Q: What does r²SCAN+rVV10 give for the etch step (*Si)2(*SiH)SiH + F2(g) → (*Si)(*SiH)SiHF + *SiF (F2 breaking the Si-Si back bond; biaxially strained by +2%) on Si(100)(2×1) with two H atoms per dimer (one on each Si) (1.23 nm² slab model)?
A: The zero-point correction to the reaction energy (from the separated reactants to the product) is 0.08 eV.